[HSE06] diamond-cubic Ge, Ag on a lattice site, most stable configuration of each charge state (remark: the spin is unsure; a charge isn't stable at this strain): change in defect formation energy at -2% biaxial strain in the (001) plane, most favorable orientation, charge state 0 = 51 meV, change in defect formation energy at +2% biaxial strain in the (001) plane, most favorable orientation, charge state 0 = -105 meV